With r²SCAN, we obtain for Ge in Si(001) at +3.5% strain under Cl at Δμ = −0.005 eV a surface free energy of 0.383 J m-2, a distance in chemical potential to a phase boundary of 0.99 eV and an energy of the segregated relative to the unsegregated state of -0.0371 eV.
Calculations on the (0001) surface of PbI₂ (No. 164) with r²SCAN+rVV10 yield an ionization potential (semilocal DFT) of 6.16 eV and an electron affinity (semilocal DFT) of 3.70 eV.
Calculations on SnSe, doped with 10^19.5 cm⁻³ Na, grown at 500 °C with anion share 1 with our DFT code (r²SCAN) yield a base-10 logarithm of the hole concentration per cm³ of 20.04, a log₁₀ of the charge carried by compensating defects in e per cm³ of 14.08, a base-10 logarithm of the equilibrium solubility in cm⁻³ of 20.38 and a dopant supersaturation of -0.228 eV.
Calculations on Ra5Sc4O11 (Cc) (compare: mixture) with LDA yield a LDA equilibrium volume of 16.90 A^3/atom and a LDA formation energy of -3.295 eV/atom.
With PBE, we obtain for the (001) surface of LiBa₂MgSi₂ (No. 115) a surface energy σ of 0.25 J m-2.
With r²SCAN, we obtain for Ti₂W₂C₃ (No. 12) a crystal density of 10.54 g/cc, an E_coh per atom of 7.46 eV/atom and a density of states at the Fermi energy of 0.32 per eV per atom.
With r²SCAN, we obtain for NaNdTi2O6 (Pmn21) a V/N of 11.4 A^3/atom.
With r²SCAN, we obtain for Eu₂NBr (No. 166) a crystal density of 7.35 g/cc, an energy relative to competing phases of -61 meV/atom, an E_coh per atom of 4.23 eV/atom and a density of states at the Fermi energy of 0.58 per eV per atom.
With our DFT code (r²SCAN), we obtain for InSe, doped with 10^17.5 cm⁻³ Cd, grown at 600 °C with anion share 0 a base-10 logarithm of the hole concentration per cm³ of 6.584, an acceptor ionization energy EA of 0.0587 eV, a log₁₀ of the charge carried by compensating defects in e per cm³ of 17.76 and a dopant supersaturation of -0.172 eV.
With VASP (PBEsol with hybrid band edges), we obtain for the 4H polytype of SiC containing 10^20.1 Al dopant atoms/cm³ after 2200 °C growth in a 10^−1 bar hydrogen ambient with anion share 1 followed by annealing at 1200 °C (remark: hydrogen from H2 or its compound with the anion, whichever gives it the lower chemical potential) a base-10 logarithm of the hole concentration per cm³ of 17.72, an acceptor ionization energy EA of 0.354 eV, a base-10 logarithm of the equilibrium solubility in cm⁻³ of 20.36 and a dopant supersaturation of -0.206 eV.
Calculations on ordered Cs₀.₅Li₁.₅Pt₃ (No. 189) with PBE yield a ΔEf of -0.49 eV/atom.
Calculations on the (100) surface of NiAsP (No. 14) with RPBE yield a ΔE_CH₃* (RPBE) of 0.73 eV, an E_ads(C) from RPBE of 3.08 eV and a RPBE adsorption energy difference ΔE_C − ΔE_CH₃ of 2.35 eV.
Calculations on the 3C-SiC(111) C face with a mixed CN/P (2:1) termination at a strain of −2.3% with our DFT code (r²SCAN) yield an IP of 10.3 eV and an E_vac − E_CBM of 8.77 eV.
With r²SCAN, we obtain for CsNdHf2O6 (P4/mmm) a crystal density of 6.77 g/cc.
Calculations on Si with 8.5×10¹⁴ cm⁻³ P with effective-mass theory with HSE06 parameters and dopant level yield a binding energy (BE) of 36.1 meV and an rms radius r_rms of 3.14 nm.
Calculations on CuGaO₂ with 10^20.7 zinc dopant atoms per cubic centimetre, synthesized at 1100 °C with the anion share set to 0.65 and the copper share to 1 with our DFT code (r²SCAN) yield a base-10 logarithm of the hole concentration per cm³ of 20.28, a base-10 logarithm of the equilibrium solubility in cm⁻³ of 21.20 and a dopant supersaturation of -0.211 eV.
Calculations on cation-initiated AlInP₂ on Ga₃InAs₄ under −1% strain with VASP (LAK) (remark: positive if it keeps its carrier in the second material) yield a valence band edge offset of 0.700 eV and a CBO of 0.567 eV.
Calculations on PbBiO2I (I4mm) with rev-vdW-DF2 yield a ΔEf of -1.18 eV/atom.
With our DFT code (PBE), we obtain for Pt₃Ag/Rh/Ir(111) (ε = +2%, T = 180 °C) a d-band center of -2.33 eV, a lowest second-layer exchange energy of 0.53 eV, a ν(C–O) of atop CO of 2054 cm-1 and a CO* coverage of 0.49 ML.
With r²SCAN, we obtain for Sr₄P₆N₁₂Se (No. 217) a calculated energy band gap of 3.95 eV.
With r²SCAN+rVV10, we obtain for CuGaSnSe4 (I-4) a V/N of 24.6 A^3/atom.
Calculations on cation-initiated In₄P₃As on GaInAs₂ under +0.5% strain with VASP (PBE) (remark: positive if it keeps its carrier in the second material) yield a valence band edge offset of 0.301 eV and a CBO of 0.290 eV.
Calculations on zavaritskite (BiOF) (P4/nmm) with optB86b-vdW yield a calculated energy band gap of 3.23 eV. As measured, it has a band gap of 3.6 eV (direct).
With VASP (PBEsol), we obtain for Cu2O, doped with 10^15.8 cm⁻³ N, grown at 1100 °C with anion share 1 and 10^−2 bar of hydrogen, annealed at 775 °C (remark: hydrogen from H2 or its compound with the anion, whichever gives it the lower chemical potential) a base-10 logarithm of the hole concentration per cm³ of 20.81, a base-10 logarithm of the equilibrium solubility in cm⁻³ of 16.62 and a dopant supersaturation of -0.223 eV.